1. Ir2Sc3YMg4 (space group Amm2, No. 38), ε_biax = -1.5% in the (010) plane: DFT-HSE06 average volume per atom 21.3 A^3/atom
2. VMoSi (space group P4/nmm, No. 129): DFT-PBEsol average volume per atom 13.6 A^3/atom
3. ZnHg4S5 (space group I-4m2, No. 119): DFT-PBEsol average volume per atom 24.0 A^3/atom
4. Ca2PtAuP2 (space group P-6m2), +3% biaxial strain in the (001) plane: DFT-r2SCAN average volume per atom 21.2 A^3/atom